Q: What does PBEsol give for Cu2InAlO4 (C2/m) (-1% uniaxial strain along [100])?
A: The lattice parameter a is 11.39 Å, the b lattice parameter is 3.056 Å, the c is 5.420 Å, the mass density is 5.910 g/cc, the nearest-neighbor distance averaged over all atoms is 1.876 Å and the shortest Al–X distance (X in the first shell) is 1.903 Å.